First-principles data

formula; space group; theory; result
CaZnSi; P63/mmc; r²SCAN; "ρ 3.51 g/cc; E_hull (compound itself excluded from the hull) -54 meV atom⁻¹; E_coh per atom 3.27 eV per atom; total density of states (TDOS) at EF 0.14 per eV per atom"
LiAuO2; C2/m; PBE; "ρ 8.28 g/cc; E_hull (compound itself excluded from the hull) 78 meV atom⁻¹; E_coh per atom 3.56 eV per atom"
Tl5Nb2S4Cl9; Immm; PBE; "ρ 4.88 g/cc; E_hull (compound itself excluded from the hull) -2 meV atom⁻¹; E_coh per atom 3.52 eV per atom"
RbNiPdF5; Pmmm; r2SCAN+U; ρ 4.43 g/cc
RbAgZn2Se3; P42/mmc; r²SCAN; "ρ 5.00 g/cc; E_hull (compound itself excluded from the hull) 100 meV atom⁻¹; E_coh per atom 2.78 eV per atom"
ThCCl; C2/m; r2SCAN+rVV10; "ρ 7.14 g/cc; E_hull (compound itself excluded from the hull) -74 meV atom⁻¹; E_coh per atom 6.61 eV per atom; total density of states (TDOS) at EF 0.37 per eV per atom"
bismuth zinc titanate; P1; r2SCAN+rVV10; "ρ 7.77 g/cc; E_coh per atom 4.87 eV per atom"
HoIBr2; C2/m; r2SCAN+rVV10; "ρ 5.10 g/cc; E_hull (compound itself excluded from the hull) 2 meV atom⁻¹"